Calculations on an O atom (bonded to 2 In and 1 Ga; to 3 In and 1 Ga without the defect; 3.64 Å from the defect) at interstitial H (charge -1; as a hydroxyl; nearest metals Ga at 2.4 Å, Zn at 2.7 Å, In at 2.7 Å, Ga at 2.9 Å and Ga at 3.0 Å) in non-crystalline InGaZnO₄ with LAK on r2SCAN geometries (remark: such values missed their lab check; a learned potential made the glass; metals trap two of the electrons, and in HSE06 such forms are almost never as stable as charge +1; includes a lasting rearrangement of the glass) yield a ¹⁷O quadrupolar coupling constant C_Q of 4.50 MHz.